First-principles data

formula & space group & theory & remark & average high-frequency dielectric constant & orientationally averaged refractive index in the long-wavelength limit \\
\hline
Ga3AlIn2N6 & P31m, trigonal & DFT (LDA) & doubtful & 6.368 & 2.523 \\